Simulation summary

1. K₂NiBr₅ (P4/mmm): DFT-LDA (remark: doubtful) largest atomic spin magnetic moment 0.000 Bohr magnetons
2. In₄AlN₂As₃ (R3m): BEEF-vdW (remark: doubtful: it includes the strain energy of another functional's geometry) formation energy per atom 0.00 eV per atom
3. L12 TiPd₃: HSE12 (remark: doubtful: the average over energy may be far from the value at the Fermi level itself, and can even change the other way) mean density of states in a window of roughly ±0.4 eV centred on E_F 0.241 states/eV per atom
4. InAl₅P₂Sb₄ (P1), neutral P on the Al site (site 5 of 5), 36-atom cell, from the pure elements: MACE-MPA-0 (machine-learned potential) ΔE_f 1.62 eV
5. W4Mo4Cr (Fmmm), (110) surface, 8.0 Å film: DFT (r2SCAN) mean density of states in a window of roughly ±0.2 eV centred on E_F 0.933 states/eV per atom
6. RhCu₂In(100) surface (I-4m2), 7.8 Å film: hybrid DFT (HSE06) calculated energy gap 0.00 eV
7. Hf₄Bi₂AsP (P-3m1), neutral Hf vacancy (next to 3 P), 32-atom cell: DFT (r2SCAN) mean density of states in a window of roughly ±0.4 eV centred on E_F 0.422 states/eV per atom
8. RhAu₂Bi₄ (C2/m), neutral Bi on the Rh site, 28-atom cell, from the pure elements: PET-MAD-S 1.6 (machine-learned potential) ΔE_f 1.73 eV
9. SrTcO3 (C2/m), In substituting for Tc, 1 in 6: DFT (r2SCAN) substitutional energy 2.73 eV
10. metallic lithium, (0001) film, about 15 Å thick, with Mn for the outermost Li: AM05 magnetization M 1.40 μ_B/atom
11. Zr₅Ru₄Ni (P4/mmm): DFT (r2SCAN) mean density of states in a window of roughly ±0.2 eV centred on E_F 0.583 states/eV per atom
12. MgIn2SnO6 (R3): N12-SX calculated largest energy gap near the Fermi level 3.632 eV, calculated HOMO-LUMO energy gap ΔE_HL 3.632 eV
13. Y₆C₂PS₃ (C2/m): MACE-MPA-0 (machine-learned potential) cell volume per atom 20.1 Å3/atom
14. Cd₂Zn₄S₃Se₃ (Pm), I-on-Se substitution (site 2 of 3), 1 in 6: DFT (r2SCAN) lattice constant a 7.061 Å, b-axis lattice constant 3.997 Å, c-axis lattice parameter 10.10 Å, mean distance between the dopant and its 4 nearest neighbours 2.937 Å, ΔV_atom/V_atom 3.466 %
15. YAuAgAl(110) surface (F-43m), 7.1 Å film: DFT (PBEsol) mean density of states in a window of roughly ±0.2 eV centred on E_F 0.651 states/eV per atom
16. La₂FeCoO₆ (R-3): DFT (PBEsol) magnetization M 0.50 μ_B/atom
17. Cu₂CdSnTe₄ (I-42m), Mg-on-Cu substitution, 1 in 8: hybrid DFT (HSE06) calculated HOMO-LUMO energy gap ΔE_HL 0.000 eV
18. Rh₃Ga₄ (R-3m), Au-on-Rh substitution (14-fold site), 1 in 12: DFT (r2SCAN) mean density of states in a window of roughly ±0.4 eV centred on E_F 0.368 states/eV per atom
19. LiUN₂(001) surface (I4₁/amd), 11.0 Å film: PBEsol+D3(BJ) magnetization M 0.25 μ_B/atom
20. CoAu2Cu3Sn6 (P3m1), neutral Sn vacancy (site 3 of 6), 36-atom cell, from the pure elements: DFT (r2SCAN) ΔE_f 1.21 eV
21. CuSe₂Cl (P2₁/c), sheet, 3 layers: r²SCAN+D3(BJ)-ATM directional harmonic mean hole mass ⟨1/m_h*⟩⁻¹ 0.879 m0
22. ZrAgIn₂ (P4/mmm): DFT (r2SCAN) lattice constant a 4.434 Å, c-axis lattice parameter 4.225 Å, D_calc 8.571 g cm⁻³, average nearest-neighbor distance 3.062 Å, mean In–neighbor distance (12 nearest neighbors) 3.087 Å
23. trinickel carbide(11-20) surface (P6₃22), 11.3 Å film: DFT (PBEsol) E_vac − E_F 4.67 eV
24. Ta₂Cr₂O₁₁ (R-3m): rVV10 modulus of rigidity (Hill average) 36.17 GPa, E_VRH 85.82 GPa, c11 176.3 GPa, c12 60.01 GPa, c13 25.30 GPa